{"compound": "ZrRhPdCu", "space_group": "Pmmm, orthorhombic", "method": "PET-OMat-S (machine-learned potential)", "formation energy from the elements [eV/atom]": -0.6}
{"compound": "Ti2NbAl9", "space_group": "C2/m, monoclinic", "method": "DFT (PBEsol)", "D(E) averaged from about 0.4 eV below to about 0.4 eV above E_F [states/eV per atom]": 0.359}